Compound, Space group, System, Theory, Remark, Result
Mg2SbN, "P63/mmc, hexagonal", -, r²SCAN, -, plasma frequency for light polarized along a 7.95 eV; b-axis plasma frequency 7.95 eV; plasma frequency along the c axis 0.11 eV
GeRuS, "Pmn21, orthorhombic", -, HSE, -, "minimum direct CB1–CB2 splitting near the CBM (HSE06, up to 5 eV) 0.46 eV"
arsenopyrite-type FeAsSe(0 1 0), -, no spin, r²SCAN, -, E_surf 1.14 J/m2
GeSi, P21, -, r²SCAN, -, incompressibility 84 GPa
Ga3Hf4N4Cl4, P-1, -, r2SCAN+rVV10, -, calculated Eg 0.00 eV
In4Te2S, "Pnnm, orthorhombic", -, r2SCAN+rVV10, -, incompressibility 28 GPa
Ga2SbAs, Pmn21, (160) surface, r²SCAN, -, E_surf 0.51 J/m2
Ga3Hg2Cu3Si4Te16, "P-4, tetragonal", -, HSE, -, E_form -0.25 eV/atom
BeCdAs4, F222, -, r2SCANh, -, E_form -0.09 eV/atom
BAsO3, "Pna21, orthorhombic", -, r²SCAN, -, incompressibility 12 GPa
β-thorium disilicide, -, -, r²SCAN, -, modulus of rigidity 50.4 GPa; E-modulus 132 GPa
spinel lithium tetrachlorozincate, -, temperature: 300, Boltzmann equation in r2SCAN, -, "average frequency-normalised phonon linewidth at 300 K (Boltzmann transport, r2SCAN) 9.60 %"
ThAlGa3BaN6, "P1, triclinic", -, "an optimally tuned hybrid (PBE-based, with a spin-orbit correction)", -, calculated smallest vertical gap minus fundamental gap at the optimally tuned hybrid level 0.08 eV
CuBaF4, "I4/mcm, tetragonal", -, r2SCAN+U, the magnetic order is undecided, net magnetization 0.00 μB per atom
Cu2Cs2GeSe4(1 1 0), "Ibam, orthorhombic", -, r²SCAN, -, E_surf 0.17 J/m2
WSb2O6, "P-1, triclinic", -, r²SCAN, -, incompressibility 54 GPa